1. Al4Li9 [P-1], (100) facet, film 4.3 angstroms in thickness: PBE surface energy 0.76 J/m2
2. As2In3P [P3m1], (11-20) facet, film 4.3 angstroms in thickness: PBEsol surface energy 0.48 J/m2
3. ordered Ga0.5Al0.5Sb [R3m], (11-20) facet, film 6.5 angstroms in thickness: LDA surface energy 0.70 J/m2
4. PdAu [P2/m], (001) surface, 4.6 Å film: SevenNet-0 (machine-learned potential) surface energy 1.03 J/m2
5. CN2NbTi2 [P-3m1], (10-10) facet, film 10.6 angstroms in thickness: optB88-vdW (remark: doubtful: it includes the strain energy of another functional's geometry) surface energy 2.89 J/m2
6. OZn, (10-10) facet, film 11.2 angstroms in thickness: PW91 (remark: doubtful: it includes the strain energy of another functional's geometry) surface energy 1.06 J/m2
7. L12 Pt3Zn, (111) facet, film 8.9 angstroms in thickness: r²SCAN+rVV10 (remark: doubtful: it includes the strain energy of another functional's geometry) surface energy 1.89 J/m2
8. Hf2CN [C2/m], (100) surface, 9.7 Å film: SevenNet-l3i5 (machine-learned potential) surface energy 2.71 J/m2
9. F4NaY [R-3m], (11-20) facet, film 7.7 angstroms in thickness: vdW-DF surface energy 0.59 J/m2
10. ordered PbSe0.5Te0.5 [R-3m], (11-20) facet, film 8.9 angstroms in thickness: r2SCAN (remark: doubtful: it includes the strain energy of another functional's geometry) surface energy 0.28 J/m2
11. C2PbSi [R3m], (11-20) facet, film 5.1 angstroms in thickness: PBEsol surface energy 1.11 J/m2
12. CaCdGeP2 [P63mc], (11-20) surface, 4.0 Å film: PBE (remark: doubtful: it includes the strain energy of another functional's geometry) surface energy 0.60 J/m2
13. AlIn2N3 [Cmc21], (100) facet, film 15.4 angstroms in thickness: PBE surface energy 1.42 J/m2
14. rhombohedral Al4C3, (11-20) facet, film 6.7 angstroms in thickness: PBEsol surface energy 1.95 J/m2
15. PbSSeZn [P63mc], (10-10) facet, film 6.8 angstroms in thickness: PBE surface energy 0.09 J/m2
16. HgTe6Zn5 [Cm], (010) facet, film 6.5 angstroms in thickness: PBEsol surface energy 0.35 J/m2
17. θ-TaN [P-6m2], (11-20) surface, 8.9 Å film: PBE surface energy 3.10 J/m2
18. F6K2MgMn [C2/m], (110) facet, film 12.4 angstroms in thickness: PET-OMat-S (machine-learned potential) (remark: doubtful: the cells may differ in a second way, such as a distortion that only some of them made, so their differences needn't come from the stated change) surface energy 0.34 J/m2
19. Pd, (001) facet, film 7.7 angstroms in thickness: MACE-MPA-0 (machine-learned potential) surface energy 1.60 J/m2; vs measured: Pd (fcc, Fm-3m): mean surface energy = 2.1 J/m²
20. HgMgSeTe [R3m], (11-20) facet, film 9.0 angstroms in thickness: r²SCAN+D4 (remark: doubtful: it includes the strain energy of another functional's geometry) surface energy 0.34 J/m2
21. B19 PtTi, (001) facet, film 14.5 angstroms in thickness: MACE-MPA-0 (machine-learned potential) surface energy 1.69 J/m2
22. Al5Ni2 [R-3m], (11-20) facet, film 5.6 angstroms in thickness: LDA surface energy 1.54 J/m2
23. PRu2 [Fm-3m], (111) facet, film 9.5 angstroms in thickness: r²SCAN+rVV10 (remark: doubtful: it includes the strain energy of another functional's geometry) surface energy 2.22 J/m2
24. AuLi2NiO4 [I-4m2], (100) facet, film 8.6 angstroms in thickness: PW91 surface energy 0.31 J/m2